DFT results

According to r2SCAN, an O atom (bonded to 4 In; 2.85 Å from the defect) at an O vacancy (charge +2; the missing O was bonded to 3 In; nearest metals In at 1.9 Å, In at 2.1 Å, In at 3.0 Å, In at 3.6 Å and In at 3.7 Å) in amorphous oxide of In and Zn in the atomic ratio 5:1 (remark: not checked against measurements; a learned potential made the glass; includes a lasting rearrangement of the glass; without the cell's charged background, about 0.2 eV higher per unit of positive charge; with the core hole its sign may differ) has an O 1s binding energy shift in the initial-state approximation, relative to the O mean in the pristine film of 0.34 eV and a defect-induced initial-state shift in the O 1s binding energy of the same atom of 0.12 eV.
According to LAK ΔSCF on r²SCAN geometries, a Ga atom (with a share of the trapped electrons; neighbours O at 1.87, 1.90 and 1.91 Å; nearest metal Ga at 2.54 Å; 1.59 Å from the defect) at an O vacancy with one H 2.2 Å away (charge -1; as H on metal; the missing O was bonded to 2 Ga and 1 Zn; the metals nearest to the vacant site are Ga at 1.6 Å, Ga at 1.6 Å, Zn at 2.1 Å, Ga at 3.2 Å and Zn at 3.4 Å) in amorphous InGaZnO4 quenched at 3 K/ps (remark: not checked against measurements; a learned potential made the glass; metals trap two of the electrons, and in HSE06 such forms are almost never as stable as charge +1; without the cell's charged background, about 0.2 eV higher per unit of positive charge) has a core-electron binding energy shift ΔCEBE of Ga 2p from the Ga mean in the defect-free film of -0.33 eV.
According to optB88-vdW on rev-vdW-DF2 geometries, an ordered monolayer of the thiol C10H5F17S (R-SH → RS* + H*, R = 1H,1H,2H,2H-perfluorodecyl, H* on a surface anion) on clean alpha-Al2O3 (1-102) (coverage 3.08 molecules nm⁻², 3 per surface cell) (remark: this kind of calculation missed its lab check; such changes were mostly too negative) has a ΔΦ (vacuum level shift, no band bending) of 1.17 eV.
According to PBEsol, N at a vacancy of Au near Au on Al's site in AuAl2 (Fm-3m) (remark: not checked against measurements) has a formation energy relative to that of interstitial N next to a vacancy of Al of -0.91 eV.
At the r²SCAN+rVV10 on rev-vdW-DF2 geometries level, an ordered monolayer of the phosphonic acid C4H11O3P (R-PO(OH)2 → RPO3H* + ½ H2, R = butyl) on clean Ta(110) (remark: this kind of calculation missed its lab check) shows an optimal packing density among 3.72, 4.35 and 5.21 (lowest energy per molecule) of 3.72 molecules/nm².
According to r2SCAN, an In atom (neighbours O at 2.08, 2.12, 2.15 and 2.15 Å; H at 1.85 Å; nearest metal Zn at 3.13 Å; 1.85 Å from the defect) at an O vacancy holding two H (charge 0; as two H on metals; the missing O was bonded to 2 In and 2 Zn; nearest metals Zn at 2.1 Å, In at 2.3 Å, In at 2.5 Å, In at 3.0 Å and Zn at 3.3 Å) in amorphous oxide of In and Zn in the atomic ratio 2:1 (remark: such values missed their lab check, which had only other elements; a learned potential made the glass; includes a lasting rearrangement of the glass) has a nuclear quadrupole interaction constant C_Q(¹¹⁵In) of 242 MHz and an electric field gradient asymmetry parameter of 0.33.
According to PBEsol ΔSCF on r²SCAN geometries, Sc on Hf's site next to interstitial Cu in monoclinic HfO2 (P21/c) (charge -2, atom: O with 1 Cu at 2.00 Å, 2 Hf at 2.11 to 2.12 Å, 1 Sc at 2.12 Å and 1 O at 2.55 Å, 2.0 Å from the defect) (remark: such values missed their lab check; less sure, as charge may have moved towards the hole) has a ΔEB(O 1s) relative to the same site in the perfect lattice of -0.72 eV and an O 1s core-level binding energy shift relative to the average over O sites in the perfect crystal of -0.95 eV.
According to r2SCAN, Cu substituting for Mo at the coincidence interface of tetragonal MoSi2(110) with Ta-terminated WC-type TaN(0001) (one solute atom per 0.71 nm², matched at 4:9 surface cells, rotated by 0.1°, TaN strained by 2.8% and 2.5%) (remark: not checked against measurements; an idealized interface, with no sites tried inside the TaN; the host has moments that may be an artifact; the conductor would break within itself first) has an EFS^seg, bulk MoSi2 substitutional site to MoSi2 fracture surface (negative if bound) of -3.02 eV.
According to rev-vdW-DF2, the elementary step CH3C(CH2)2NH2* + * → CH3C(CH)(CH2)NH2* + H* on Pt(111) has a d(C–H) at the transition state for the bond being cleaved of 1.62 angstrom, an absolute value of the transition-state imaginary frequency, frozen slab of 832 cm⁻¹, a net Bader charge on the adsorbate in the activated complex of 0.14 e and a ZPE difference between transition state and initial state of -0.16 eV.
At the r²SCAN on r²SCAN+rVV10 geometries level, 2H-WS2 (space group P63/mmc) with N replacing 1% of the S atoms (3.7×10²⁰ cm⁻³) (neutral dopants periodically arranged in the layered bulk, cell fixed to the undoped r2SCAN+rVV10 one, spin-orbit interaction omitted) (remark: not checked against measurements) shows a shift of the valence band maximum on doping, referenced to the host atomic cores of 0.103 eV, a spectral weight PKm(k) of the valence band edge state of 86 %, an atom-projected weight of N at the valence band edge EV of 3.8 %, a shift of the conduction band minimum on doping, referenced to the host atomic cores of 0.030 eV, a fraction of spectral weight preserved at the conduction band edge of 97 % and a N-projected weight of the conduction-band edge of 0.1 %.
According to harmonic transition-state theory on rev-vdW-DF2, the reaction CH3CH2I* → CH3CHI* + H* on Rh(111) precovered with 9.9 F per nm² (1.01 nm² cell) (remark: this method missed its lab check on clean surfaces' barriers; any barrier to entering the layer is left out) has a base-10 logarithm of the reaction probability per incident gas molecule at 300 °C, if not blocked by the layer of 0.0.
At the r²SCAN molecular dynamics level, one impact of a neutral 25 eV Ar atom on α-cristobalite SiO2(101) with 4.9 Cl per nm² (incident along the normal, aimed at a point 0.1 Å from the highest Si atom, on a line that passes 0.79 Å from Cl 1.9 Å above the top and 0.10 Å from Si at the top, slab at 0 K, depths below the host's highest atom, negative above it) (remark: one trajectory, not a mean) shows an increase in potential energy at t = 1.2 fs of -0.01 eV, an increase in potential energy at t = 7.1 fs of 0.10 eV, an increase in potential energy at t = 13 fs of 1.10 eV, an increase in potential energy at t = 19 fs of 6.06 eV, an increase in potential energy at t = 24.3 fs of 10.70 eV and an increase in potential energy at t = 29 fs of 7.87 eV.